DFT results

- BeS(110) (F-43m)/AlInN2(100) (Pmc2_1) [wurtzite (11-20)] heterointerface: r2SCAN+rVV10 with HSE06 band edges valence offset (film less substrate) 0.0553 eV, conduction offset (film less substrate) 1.62 eV
- NaI(100) (Fm-3m)/NaCl(100) (Fm-3m) heterointerface: r2SCAN+rVV10 with HSE06 band edges valence offset (film less substrate) 1.73 eV, conduction offset (film less substrate) -0.490 eV
- SrTiO3(110) (Pm-3m)/RuSb2(110) (Pnnm) heterointerface: r2SCAN+rVV10 with HSE06 band edges valence offset (film less substrate) -2.62 eV, conduction offset (film less substrate) 0.191 eV
- SrTiN2(001) (P4/nmm)/LiF(100) (Fm-3m) heterointerface: r2SCAN+rVV10 with HSE06 band edges valence offset (film less substrate) 5.41 eV, conduction offset (film less substrate) -4.52 eV
- WSe2(0001) (P6_3/mmc)/As2Se3(010) (P2_1/c) heterointerface: r2SCAN+rVV10 with HSE06 band edges valence offset (film less substrate) 0.491 eV, conduction offset (film less substrate) -0.0583 eV
- Zn2SiO4(11-20) (R-3)/PbTe(100) (Fm-3m) heterointerface: r2SCAN+rVV10 with HSE06 band edges valence offset (film less substrate) -2.74 eV, conduction offset (film less substrate) 1.72 eV
- Pm-3m ScF3(110) on F-43m InP(110): r2SCAN+rVV10 with HSE06 band edges valence offset (film less substrate) -5.54 eV, conduction offset (film less substrate) 1.87 eV
- BaZrO3(100) (Pm-3m)/YPO4(110) (I4_1/amd) heterointerface: r2SCAN+rVV10 with HSE06 band edges valence offset (film less substrate) 1.10 eV, conduction offset (film less substrate) -2.09 eV
- HgI2(001) (P4_2/nmc)/Te2SO7(010) (Pmn2_1) heterointerface: r2SCAN+rVV10 with HSE06 band edges valence offset (film less substrate) 2.86 eV, conduction offset (film less substrate) -0.197 eV
- MoO3(100) (Pnma)/Si(110) (Fd-3m) heterointerface: r2SCAN+rVV10 with HSE06 band edges valence offset (film less substrate) -2.47 eV, conduction offset (film less substrate) -0.380 eV
- Ba5Sb4(001) (Cmce)/Rb2CaH4(001) (I4/mmm) heterointerface: r2SCAN+rVV10 with HSE06 band edges valence offset (film less substrate) 2.59 eV, conduction offset (film less substrate) -1.12 eV
- AlP(110) (F-43m)/Y6WO12(11-20) (R-3) heterointerface, lattice match 4: r2SCAN+rVV10 with HSE06 band edges valence offset (film less substrate) 0.980 eV, conduction offset (film less substrate) -1.17 eV